Computed values

crystal	symmetry	system	method	remark	result
Ga3 Rh1 (100)	P4₂/mnm, #136	9.7 Å thick	HSE06	-	computed band gap 0.00 eV
Au3 V1 (001)	P4/nmm, #129	13.3 Å thick	HSE06	doubtful: it includes the strain energy of another functional's geometry	surface energy 1.06 J/m²
ordered BaZn₀.₂₅Cd₀.₇₅OS	Cm, #8	-	r2SCAN	-	computed band gap 2.53 eV
Bi1 Se3 Te4 Y8	R-3m, #166	-	r2SCAN+D3(BJ)-ATM	-	density of states within about 0.4 eV of the Fermi level 0.452 states/eV per atom